* NbZrCN [P3m1, no. 156]: DFT (r2SCAN) e-ph resistivity at 300 K (I ∥ ab) 32.06 μΩ·cm, ρph(300 K) along c 16.46 μΩ·cm, λe-ph 0.286, electronic mean free path ℓ at 300 K 12.81 nm